DFT results

transition-state theory on optB88-vdW//r²SCAN+rVV10 (no better than guessing on published processes) predicts that the initial uptake of MoCl5 after the inhibitor aniline (100 Pa; a full layer wherever it stays) on bare Mo(110) vs. methylated a-SiO₂ as a SiOCH model (2.8 nm⁻² Si-CH₃, 1.4 nm⁻² OH) (precursor gas at 10 Pa) (remark: r2SCAN+rVV10 missed its lab check on sticking probabilities; first steps on ideal surfaces, not a film's selectivity; one patch of a glass that a learned potential made; the limits are for a further step that takes 1 s or no time; the slab may have a lower form; this approach missed its lab check on selectivity; uptake on SiOCH is rough) has a lower limit of log10 of the uptake rate on Mo(110) over that on SiOCH (400 °C) of 1.5 and a upper limit of log10 of the uptake rate on Mo(110) over that on SiOCH (400 °C) of 2.9.